rhombohedral Cd2Mg2S3Se (R3m, no. 160); PET-OMat-S+D3(BJ) (machine-learned potential); volume 24.6 Å³/atom